Simulation summary

Q: What does GGA-PBEsol give for Pd2Ru2YGd (space group Pmma) (2/2 superlattice)?
A: The mean Gd–neighbor distance (16 nearest neighbors) is 3.159 Å.